Compound; Space group; Case; Theory; Remark; Result
O vacancy near the amorphous La₂O₃/amorphous HfO₂ interface; -; 1.2 Å into the amorphous HfO2 from interface 2, at a site bonded to 3 Hf + 1 La, Fermi level at the VBM of amorphous La2O3, against O2 molecules; DFT-HSE06; "one site in one model; a lower structure may be missing; not checked against measurements"; formation energy (q = +2) -1.71 eV
aqueous cleavage of the Si-Si bond of Si(NH2)3-SiH3 (a cluster model of silicon-rich nitride) by water; -; 3 further explicit waters, in pure water, associative path; r2SCAN-D4/SMD//B3LYP-D4; this method missed its lab check; Gibbs free energy of the product complex relative to the separated reactants at 25 °C -127.5 kJ mol⁻¹
h-BN; P63/mmc; B on N's site next to N on B's site, at the measured lattice, charge +1, spin 1/2, about Cs symmetry, nucleus: N with 1 N at 1.34 Å and 2 B at 1.38 to 1.55 Å, part of the defect, 1.34 Å from the atom with the most spin; r2SCAN on HSE06 geometries; -; "¹⁴N nuclear quadrupole coupling constant -3.71 MHz; spin-up minus spin-down electron count in the atom's Voronoi cell 0.283 electrons"
amorphous SiO₂ surface with an F coverage of 4.1 nm⁻²; -; ligand transfer F* + GaCl3 → Cl* + GaFCl2, which hands Cl to a top Si atom (originally bonded to 3 O and 1 F), 1.45 nm² cell; HSE06-D3(BJ)//r2SCAN+rVV10; "r2SCAN+rVV10 missed its lab check on barriers; one patch of a glass that a learned potential made; the surface is metastable, as it has a lower form"; "activation barrier relative to the adsorbed state 1.28 eV; ETS − E_separated reactants 0.54 eV; barrier for the reverse step, starting from the adsorbed products 0.61 eV; maximum energy climb along the path through desorption, from any state to a later one 1.64 eV"
GeH₄ on clean β-Si₃N₄(0001); -; coverage 0.67 per nm², intact; RPBE-D3//r2SCAN+rVV10; "not checked against measurements; the surface is metastable, as it has a lower form; at best metastable, as a reacted form is lower in r2SCAN+rVV10"; Ead (negative values indicate attraction to the surface) -0.87 eV
gas-phase protolysis TaH3Cp2 + N2H4 → TaH3(NH2NH)Cp + CpH; -; -; ωB97M-V//ωB97X-D3(BJ); this method missed its lab check on activation energies; H(TS) − H(separated reactants) at 298 K on the singlet (S = 0) surface 136.5 kJ mol⁻¹
Al(dmap)(CH₃)₂* → Al(CH₃)₂* + dmap* on the Al-terminated NiAl(100) surface; -; dmap: 1-dimethylamino-2-propoxide; harmonic transition-state theory on r2SCAN+rVV10//rev-vdW-DF2; the same calculation in rev-vdW-DF2 missed its lab check on barriers; "log10(kf/s⁻¹) at 200 °C 8.3; log10(kf/s⁻¹) at 300 °C 9.2; log10(kf/s⁻¹) at 400 °C 9.8; log10 of the reverse rate constant in s⁻¹ at 300 °C, per site at unit coverages 6.9; reactive sticking coefficient at 300 °C (log10) 0.0"
gas-phase protolysis Al(CH₃CH(CH₃)O)(CH₃O)(CH₃) + CH₃OH → Al(CH₃CH(CH₃)O)(CH₃O)₂ + CH₄; -; -; PBE0-D3(BJ)//ωB97X-D3(BJ); -; 298 K reaction enthalpy -122.7 kJ mol⁻¹
a single Mo adatom at an A step (with a square microfacet) of Al(111); -; -; r2SCAN+rVV10; "this method missed its lab check on metal adatoms; the adatom is metastable, as it's lower once it enters or rearranges the surface"; E_ads at the step foot (vs. free atom, negative = bound) -4.140 eV
H-terminated Ge(111) (one H per surface Ge atom); -; band of the Ge-H stretch of GeH bonded to three Ge (5 modes per cell) at the reacting site before the step Ge-H* + Hf(NMe2)4 → Ge-Hf(NMe2)3* + HNMe2, 1.2 nm² cell; r2SCAN+rVV10; -; "intensity-weighted harmonic frequency ΣI_iω_i/ΣI_i 2046 1/cm; anharmonic vibrational frequency in the Morse approximation 1964 1/cm; harmonic wavenumber with deuterium substituted for hydrogen 1456 1/cm"
GaN(0001), with three Cl for every four top Ga atoms; -; reaction Ga(NH2)* + Cl* + NH3(g) → Ga(NH2)2* + HCl(g) at a top Ga atom (originally bonded to 3 N and 2 Cl), 1.05 nm² cell; RPBE//r2SCAN+rVV10; "not checked against measurements; a state may be metastable; the polar slab has an unscreened field"; ΔE of ligand uptake 0.62 eV
amorphous In-Ga-Zn oxide (In:Ga:Zn = 1:4:1); -; "O atom (neighbours Ga at 1.84 Å (which has 4 O), Ga at 1.97 Å (3 O), In at 2.14 Å (6 O); 2.52 Å from the defect) at an O vacancy with one H 2.6 Å away (charge -1; as H on metal; the missing O was bonded to 1 In and 2 Ga; the metals nearest to the vacant site are Ga at 1.4 Å, In at 1.9 Å, Ga at 2.1 Å, Zn at 3.1 Å and Ga at 3.4 Å)"; DFT-r2SCAN; "such values missed their lab check; a learned potential made the glass; metals trap two of the electrons, and in HSE06 such forms are almost never as stable as charge +1"; "¹⁷O quadrupole coupling constant (C_Q) 5.58 MHz; EFG tensor asymmetry 0.27"